Simulation summary

PBEsol run on CaGe2 [I4/mmm] (remark: doubtful: the cell is unstable against strain in DFT) finished: elastic constant C11 = 53.49 GPa, elastic constant C12 = 30.19 GPa, elastic constant C13 = 10.42 GPa, elastic constant C33 = 169.8 GPa, elastic constant C44 = -21.50 GPa
MACE-MPA-0 (machine-learned potential) run on Ga2 Ni1 [#164] (remark: doubtful: the cell is unstable against strain in DFT) finished: elastic constant C11 = 80.63 GPa, elastic constant C12 = 81.95 GPa, elastic constant C13 = 61.42 GPa, elastic constant C33 = 177.2 GPa, elastic constant C44 = -4.31 GPa